orthorhombic K2NaScAs2 (space group Ibam) | r²SCAN + spin-orbit coupling | valence-band spin splitting: 0.00 meV | valence-band spin-splitting coefficient α: 0.00 eV Å | spin splitting of the conduction band: 0.00 meV | SOC-induced spin-splitting parameter α (conduction band): 0.00 eV Å
orthorhombic tin monoxide (SnO) (space group Pbcm) | r²SCAN + spin-orbit coupling | valence-band spin splitting: 0.00 meV | valence-band spin-splitting coefficient α: 0.00 eV Å | spin splitting of the conduction band: 0.00 meV | SOC-induced spin-splitting parameter α (conduction band): 0.00 eV Å
C17H23NO4 (space group P1) | r²SCAN + spin-orbit coupling | valence-band spin splitting: 0.00 meV | spin splitting of the conduction band: 0.00 meV
orthorhombic CsK2CuS2 (space group Pnnm) | r²SCAN + spin-orbit coupling | valence-band spin splitting: 0.00 meV | valence-band spin-splitting coefficient α: 0.00 eV Å | spin splitting of the conduction band: 0.00 meV | SOC-induced spin-splitting parameter α (conduction band): 0.00 eV Å
Sr2GaAlS5 (space group Cmc21) | r²SCAN + spin-orbit coupling | valence-band spin splitting: 0.00 meV | spin splitting of the conduction band: 0.00 meV
hexagonal Th2Ta6O19 (space group P63/mcm) | r²SCAN + spin-orbit coupling | valence-band spin splitting: 0.00 meV | valence-band spin-splitting coefficient α: 0.00 eV Å | spin splitting of the conduction band: 0.00 meV | SOC-induced spin-splitting parameter α (conduction band): 0.00 eV Å
K2ThSeS2 (space group C2/m) | r²SCAN + spin-orbit coupling | valence-band spin splitting: 0.00 meV | valence-band spin-splitting coefficient α: 0.00 eV Å | spin splitting of the conduction band: 0.00 meV | SOC-induced spin-splitting parameter α (conduction band): 0.00 eV Å
rhombohedral BaSr2(AsO4)2 (space group R-3m) | r²SCAN + spin-orbit coupling | valence-band spin splitting: 0.00 meV | valence-band spin-splitting coefficient α: 0.00 eV Å | spin splitting of the conduction band: 0.00 meV | SOC-induced spin-splitting parameter α (conduction band): 0.00 eV Å
Ra2ScPaO6 (space group Fm-3m) | r²SCAN + spin-orbit coupling | valence-band spin splitting: 0.00 meV | valence-band spin-splitting coefficient α: 0.00 eV Å | spin splitting of the conduction band: 0.00 meV | SOC-induced spin-splitting parameter α (conduction band): 0.00 eV Å
triclinic C16H12O (space group P-1) | r²SCAN + spin-orbit coupling | valence-band spin splitting: 0.00 meV | valence-band spin-splitting coefficient α: 0.00 eV Å | spin splitting of the conduction band: 0.00 meV | SOC-induced spin-splitting parameter α (conduction band): 0.00 eV Å
BaMg3(CO3)4 (space group R32) | r²SCAN + spin-orbit coupling | valence-band spin splitting: 0.00 meV | spin splitting of the conduction band: 0.00 meV
monoclinic Cs3Rb2AtO6 (space group C2/m) | r²SCAN + spin-orbit coupling | valence-band spin splitting: 0.00 meV | valence-band spin-splitting coefficient α: 0.00 eV Å | spin splitting of the conduction band: 0.00 meV | SOC-induced spin-splitting parameter α (conduction band): 0.00 eV Å
rhombohedral Cu3MoO3F3 (space group R3) | r²SCAN + spin-orbit coupling | valence-band spin splitting: 86 meV | spin splitting of the conduction band: 0.00 meV
C6H5Cl2NO (space group P21/c) | r²SCAN + spin-orbit coupling | valence-band spin splitting: 0.00 meV | valence-band spin-splitting coefficient α: 0.00 eV Å | spin splitting of the conduction band: 0.00 meV | SOC-induced spin-splitting parameter α (conduction band): 0.00 eV Å
triclinic C12H8Cl6O2 (space group P-1) | r²SCAN + spin-orbit coupling | valence-band spin splitting: 0.00 meV | valence-band spin-splitting coefficient α: 0.00 eV Å | spin splitting of the conduction band: 0.00 meV | SOC-induced spin-splitting parameter α (conduction band): 0.00 eV Å
hexagonal RbNaAuH3 (space group P63/mmc) | r²SCAN + spin-orbit coupling | valence-band spin splitting: 0.00 meV | valence-band spin-splitting coefficient α: 0.00 eV Å | spin splitting of the conduction band: 0.00 meV | SOC-induced spin-splitting parameter α (conduction band): 0.00 eV Å